DFT results

* Al(acac) adsorbed on Al/Cu-terminated θ-CuAl2(101), acac: acetylacetonate: rev-vdW-DF2 d(Al_ads–Cu_surf), shortest 2.42 Å, shortest bond from adsorbate Al to surface Al 2.70 Å, d(C_ads–Cu_surf), shortest 2.12 Å, d(C_ads–Al_surf), shortest 2.51 Å, d(O_ads–Al_surf), shortest 1.84 Å, longest C–C bond in the adsorbed species 1.52 Å